When Mo (Im3̄m) is calculated with r2SCAN + SOC + Boltzmann transport, the resistivity due to electron-phonon scattering at 295 K is 5.36 μΩ cm, the resistivity due to electron-phonon scattering at 373 K is 7.00 μΩ cm and the resistivity due to electron-phonon scattering at 673 K is 13.2 μΩ cm.
We ran LAK on r2SCAN geometries on GaAs (F-43m) with Se on 1.56% of the As sites (3.4×10²⁰ cm⁻³) (periodic array of neutral dopants, at the undoped r2SCAN lattice, no spin-orbit coupling) (remark: not checked against measurements) and found that its shift of the valence band maximum on doping, referenced to the host atomic cores is -0.033 eV, its Bloch character retained by the valence band edge is 99 %, its Se-projected weight of the valence-band edge is 0.6 %, its EC(doped) − EC(undoped) with the host cores aligned is -0.081 eV, its conduction-band-edge spectral weight after doping is 88 % and its projection of the CBM state onto Se is 2.3 %.
We ran r2SCAN+rVV10 on polar o-ZrO₂ with 6.25% of the cations replaced by Ce (cell and ions relaxed to zero stress, single Zr₃₀Ce₂O₆₄ SQS cell) (remark: not checked against measurements) and found that its bulk modulus K (VRH) is 209 GPa and its shear modulus G (VRH) is 104 GPa.
When PdSbZr (Pnma) (r2SCAN cell and atomic positions, with c > a > b) is calculated with LAK + Boltzmann transport with a constant relaxation time (remark: the same calculation in r2SCAN missed its lab check on Hall coefficients for a constant mean free path), the ordinary low-field Hall coefficient RH for B ∥ a at 295 K (negative for electrons) is 10.9 ×10⁻¹⁰ m³/C, the low-field ordinary Hall constant at 295 K for a field applied along the b direction (positive if hole-like) is 4.34 ×10⁻¹⁰ m³/C, the low-field ordinary RH (295 K, H ∥ c) is 8.86 ×10⁻¹⁰ m³/C and the ordinary RH at 295 K (low-field limit, directional average, negative if electron-like) is 8.02 ×10⁻¹⁰ m³/C.
When the reaction Rh(hfac)(CO)2(g) + 7 H2O(g) → Rh(s) + CF3CHO(g) + 5 CO2(g) + 11/2 H2(g) + 3 HF(g) (hfac: hexafluoroacetylacetonate) is calculated with rev-vdW-DF2 (remark: this method missed its lab check, putting depositions too far uphill), the reaction energy (electronic) is 0.62 eV, the ΔG at 200 °C with each gas at 1 bar is -4.36 eV, the ΔG at 300 °C with each gas at 1 bar is -5.16 eV and the ΔG at 400 °C with each gas at 1 bar is -5.98 eV.
When the reaction SiBr2I* → SiBrI* + Br* on Si-terminated Mo5Si3(110) is calculated with r2SCAN+rVV10//rev-vdW-DF2 (remark: the same calculation in rev-vdW-DF2 missed its lab check; the saddle has no imaginary mode on a rigid slab), the transition-state energy relative to the adsorbed reactant is 0.25 eV.
When the band of the Hf-O stretch of O bonded to two Al and Hf (mixed with the skeletal bend at Al bonded to six O; Al-O stretch of O bonded to two Al and Hf; one mode per cell) at the reacting site before the step O-HfCl3* + H2O → O-HfCl2(OH)* + HCl (earlier: HfCl4 binds at O-H and loses Cl as HCl) on hydroxylated α-Al₂O₃(0001) surface with 15.3 bridging OH groups per nm² (cell area 1.4 nm²) is calculated with PBEsol (remark: not checked against measurements; rough, from few k-points), the in-plane IR intensity per cell (x + y) is 250 km/mol.
When the gas-phase reaction RhF3 + NH3 → RhF2(NH2) + HF is calculated with ωB97M(2)//ωB97M-V (remark: not checked against measurements; the saddle lies below the separated products; the reactants first form a complex; the barrier from the reactants' complex may be much higher), the one-step activation enthalpy at 298 K relative to the separated reactants is -59.3 kJ mol⁻¹.
We ran r2SCAN on shear displacement of 1/6[112̄] across the (111) slip plane in InP (F4̄3m) (glide set, hole-doped to 2×10²⁰ h⁺/cm³) (remark: not checked against measurements) and found that its unstable stacking fault energy γ_usf with relaxation only normal to the slip plane is 1053 mJ/m², its fractional slip displacement at the energy maximum, relaxed only along the plane normal is 0.5, its ideal shear strength (atoms relaxed only normal to the slip plane) is 14.03 GPa and its generalized stacking fault energy (GSFE) at the end of the slip path, relaxed only normal to the fault plane is 19.2 mJ/m².
When molybdenum interstitial in amorphous Al₂O₃ (charge state q = +3, arithmetic mean over cells) is calculated with r2SCAN (remark: a learned potential made the glass), the Bader charge on the molybdenum (Mo) atom at the migration transition state is 1.82 e, the M_tot at the migration TS is 3 μ_B, the Mo nearest-neighbor distance at the top of the migration barrier is 1.96 angstrom and the saddle-point strain energy of the amorphous network during migration is 6.80 eV.
We ran PBE0-D3(BJ)/SMD//B3LYP-D4 on the oxidation of a model Si(100) site by H₂O₂ in water (Si-Si bond of SiF₂-Si, edge of a Si10 cage with H caps) (stepwise oxidation mechanism, 3 additional explicit waters, etchant concentration 1 mol/L) (remark: this method missed its lab check; in ωB97M-V/SMD it lies below a neighboring minimum, so is no barrier from that side) and found that its Gibbs energy of activation for TS1 measured from the separated reactants (Si-O formation and H transfer, 25 °C) is 38.1 kJ mol⁻¹.
When Mo(C6H6)2 adsorbed on clean TiN(100) surface (1.16 nm² supercell) is calculated with RPBE//r2SCAN+rVV10 (remark: not checked against measurements; a structure isn't fully relaxed), the E_ads of the molecule (negative = bound) is 0.46 eV.
When Re_Mg in B1 MgO (Δμi = 0 for all elements, relative to the elemental phases) is calculated with r2SCAN with HSE06 band edges (remark: not checked against measurements), the defect formation energy with EF halfway between the VBM and CBM is 5.86 eV and the most stable charge state with the Fermi level at midgap is 2 e.
We ran rev-vdW-DF2//r2SCAN+rVV10 on the etch step (*O)3Si(CH3) + HCl(g) → (*O)2SiCl(CH3) + *OH (HCl breaking the Si-O back bond) on α-cristobalite SiO₂ cut along the (101) plane and hydroxylated to 4.9 Q³ Si–OH groups per nm² (1.63 nm² surface cell) (remark: r2SCAN+rVV10 missed its lab check on barriers) and found that its intrinsic activation barrier (referenced to the adsorbed reactants) is 1.70 eV, its transition-state energy relative to the separated reactants is 1.25 eV and its Ea,rev is 1.11 eV.
When the aqueous cleavage of the Si-Ge bond of Si(GeH3)2F-GeH3 (a cluster model of SiGe) by OH⁻ (3 further explicit waters, etchant at 1 mol/L, associative path) is calculated with ωB97M-V/C-PCM//B3LYP-D4 (remark: this method missed its lab check; the change with temperature is unreliable; ωB97M-V's barriers for Ge and SiGe are far above those from measured etch rates), the common logarithm of the transition-state theory (TST) rate per bond per second in 1 molar etchant at 80 °C is 7.1.
When the gas-phase dissociative electron attachment e⁻ + Mo(iPrCp)H → Mo(iPrCp)⁻ + H is calculated with PBE0-D3(BJ)//ωB97X-D3(BJ) (remark: not checked against measurements; a ground state's spin is unsure), the reaction threshold energy from thermochemistry at 0 K is 2.09 eV.
When SiH₃SiH₂* on Si-terminated CoSi₂(111) precovered by CO* at 3.6 nm⁻² (surface cell area 1.12 nm²) is calculated with RPBE//rev-vdW-DF2 (remark: the same calculation in rev-vdW-DF2 missed its lab check on clean surfaces; a bond is so stretched that an adsorbate may be little more than its pieces), the adsorption energy relative to that on the clean surface (positive = destabilized) is 0.67 eV.
When the reaction Ru(PhEt)(chd)* → Ru(cyclo[C(CHCH3)CHCHCHCHCH])(chd)* + H* on Ru(0001) precovered with 7.5 O per nm² (1.59 nm² cell, PhEt: ethylbenzene, chd: 1,3-cyclohexadiene) is calculated with harmonic transition-state theory on RPBE//rev-vdW-DF2 (remark: may be too fast, as any rise to the separated fragments isn't counted; the reactant is unbound in this method, so this means little), the log₁₀ of the forward rate constant kf (s⁻¹) at 200 °C is 7.6, the log₁₀ of the forward rate constant kf (s⁻¹) at 300 °C is 8.5 and the log₁₀ of the forward rate constant kf (s⁻¹) at 400 °C is 9.2.
We ran ωB97M-V//ωB97X-D3(BJ) on the gas-phase dissociative electron attachment e⁻ + ZnCl(Me-amd) → Zn(Me-amd)⁻ (rearranged) + Cl (Me-amd: N,N'-dimethylacetamidinato) (remark: not checked against measurements) and found that its reaction threshold energy from thermochemistry at 0 K is 3.33 eV.
When an H atom (neighbours Zn at 1.66 Å (which has 4 O); nearest O at 2.10 and 2.19 Å) at interstitial H (charge 0; as H on metal; nearest metals Zn at 1.7 Å, Ga at 2.2 Å, Ga at 2.7 Å, In at 2.9 Å and Zn at 3.2 Å) in a-InGaZnO₄ obtained at a quenching rate of 3 K ps⁻¹ is calculated with r2SCAN (remark: a learned potential made the glass; this form is never the stable one in HSE06), the local s spin magnetization inside the PAW sphere is 0.207 electrons.
When an O atom (bonded to 3 In and 1 Zn; 3.83 Å from the defect) at interstitial H (charge -1; as H on metal; nearest metals Zn at 1.7 Å, In at 1.8 Å, Zn at 2.6 Å, Zn at 3.1 Å and Ga at 3.2 Å) in amorphous In-Ga-Zn oxide (In:Ga:Zn = 5:1:3) is calculated with LAK on r2SCAN geometries (remark: such values missed their lab check; a learned potential made the glass; usually not the lowest form at this charge), the ¹⁷O quadrupolar coupling constant C_Q is -2.08 MHz.
We ran PBEsol on polar o-HfO₂ with 6.25% of the cations replaced by In and 1.56% of the O sites left vacant as compensation (film orientation (001), biaxial strain -2%, alloy model: one Hf₃₀In₂O₆₃ SQS, domain state: single, tensor axes: 1 = long axis, 3 = P direction from the fluorite reference) (remark: not checked against measurements) and found that its d33,eff of a clamped film along the film normal is -1.45 pm/V.
When an O atom (of a hydroxyl; neighbours Zn at 2.08 Å (which has 5 O), In at 2.24 Å (5 O), Zn at 2.26 Å (5 O); H at 0.980 Å; 0.98 Å from the defect) at interstitial H (charge -1; as a hydroxyl; nearest metals Zn at 2.5 Å, Zn at 2.6 Å, In at 2.6 Å, In at 2.6 Å and In at 2.8 Å) in amorphous InZnO_x (In/Zn = 2/1) is calculated with r2SCAN (remark: such values missed their lab check; a learned potential made the glass; it may ionize in a larger cell; metals trap two of the electrons, and in HSE06 such forms are almost never as stable as charge +1; includes a lasting rearrangement of the glass), the ¹⁷O quadrupolar coupling constant C_Q is -4.82 MHz and the electric field gradient asymmetry parameter is 0.53.
We ran rev-vdW-DF2 on gaseous Zn2(C6H19N4Si)2(Et)2 (C6H19N4Si has SMILES CN(C)[Si]([NH-])(N(C)C)N(C)C) (from the crystal with space group P21/c, 2 formula units per primitive cell) and found that its net dipole moment is 0.00 D, its mean Zn-C bond length is 1.977 angstrom and its mean Zn-N bond length is 2.204 angstrom.
When the reaction Ti-O + H2O → Ti-OH + H-O of one molecule with one Ti-O bond in amorphous TiSi2O6 (at one 1.75 Å bond picked for a low transition state, with the attacked Ti bonded to 4 O, and the leaving O to 2 Ti at an angle of 99° to the bond) is calculated with r2SCAN+rVV10 (remark: not checked against measurements; a learned potential made the glass; other bonds change too; the search is unsure in glasses with a metal; counted from a lower form of the glass), the reactant complex energy with respect to the isolated molecule and the empty glass is -1.36 eV.
When the etch step (*N)2SiF2 + COF2(g) → (*N)SiF3 + *N(COF) (COF2 breaking the Si-N back bond; once the site has reacted with 1 HF) on amorphous Si₃N₄ surface bearing 4.3 fluorine atoms and 4.3 NH groups per square nanometer (attack on the 1.72 Å bond of the Si with pre-reaction bonds to F (1.58, 1.58 Å) and N (1.72, 1.74 Å), in a cell of 1.16 nm²) is calculated with rev-vdW-DF2//r2SCAN+rVV10 (remark: not checked against measurements; its edge-sharing tetrahedra may be unusually reactive; one patch of a glass that a learned potential made; one site of one small amorphous model; the surface is metastable, as it has a lower form), the reaction energy from separated reactants to product is -1.12 eV.
We ran ωB97M-V/SMD//B3LYP-D4 on the aqueous oxidation of the Ge-Si bond of Ge(SiH3)2F-SiH3 (a cluster model of SiGe) by HO2⁻ (3 further explicit waters, etchant at 1 mol/L, multistep oxidation) (remark: this method missed its lab check) and found that its relative electronic energy of the pre-reactive complex (separated reactants set to zero) is -42.6 kJ mol⁻¹, its electronic energy of the first intermediate relative to the separated reactants (with the bond whole) is -66.6 kJ/mol, its Eel(TS2, Ge–Si cleavage) − Eel(separated reactants) is -53.4 kJ mol⁻¹, its electronic energy of the second intermediate relative to the separated reactants (with the bond broken and nothing in its place) is -82.9 kJ/mol, its electronic energy of the third transition state relative to the separated reactants (Ge-O forms and O-O breaks) is -32.7 kJ/mol and its product complex (PC) electronic energy relative to infinitely separated reactants is -528.7 kJ mol⁻¹.
When an O atom (bonded to 2 In and 1 Ga at 1.94 to 2.16 Å) in amorphous InGaO_x (In/Ga = 2/1) (no defects, quench #1) is calculated with r2SCAN (remark: such values missed their lab check; a learned potential made the glass), the ¹⁷O quadrupolar coupling constant C_Q is 4.51 MHz and the electric field gradient asymmetry parameter is 0.30.
When V_O–V_O in HfO₄Zr (Pc) (polar orthorhombic phase, Hf and Zr in alternate (001) planes, charge -1, spin 1/2, on the O site with 2 Hf and 2 Zr at a mean 2.19 Å and the O site with 2 Hf and 2 Zr at a mean 2.19 Å, about C1 symmetry, nucleus: Zr with 6 O at 2.07 to 2.24 Å, 3.4 Å from the atom with the most spin) is calculated with HSE06 (remark: this charge is never the stable one), the spin density integrated over the atom's Voronoi cell is 0.059 electrons, the integrated s spin density inside the atomic PAW sphere is 0.001 electrons and the d contribution to the site's PAW-sphere spin magnetisation is 0.034 electrons.
When a Zn atom (bonded to 4 O; 3.29 Å from the defect) at interstitial H (charge -1; as a hydroxyl; nearest metals Zn at 2.6 Å, Ga at 2.6 Å, In at 2.8 Å, Ga at 2.9 Å and Zn at 3.3 Å) in a-In–Ga–Zn–O with cation ratio In:Ga:Zn = 3:2:1 is calculated with r2SCAN (remark: not checked against measurements; a learned potential made the glass; metals trap two of the electrons, and in HSE06 such forms are almost never as stable as charge +1; includes a lasting rearrangement of the glass; without the cell's charged background, about 0.2 eV higher per unit of positive charge; with the core hole its sign may differ), the Zn 1s binding energy shift without final-state effects, relative to the Zn average in the defect-free film is -0.40 eV and the Zn 1s binding energy shift in the initial-state approximation, relative to the same atom without the defect is 0.21 eV.
We ran ωB97M-V//ωB97X-D3(BJ) on gaseous Fe(SiH3)(CO)2 (name: dicarbonyl(silyl)iron) (remark: not checked against measurements; a ground state's spin is unsure; spin-contaminated) and found that its adiabatic ionisation potential (AIP) is 7.06 eV.
We ran optB88-vdW on rev-vdW-DF2 geometries on an ordered monolayer of the sulfonic acid C6H6O3S (R-SO3H → RSO3* + ½ H2, R = phenyl) on bare (110)-oriented tungsten surface (areal density 4.72 nm⁻², 2-molecule supercell) (remark: not checked against measurements) and found that its average reaction energy per adsorbate (uncoated surface and gas as reference, negative = favourable) is -3.06 eV.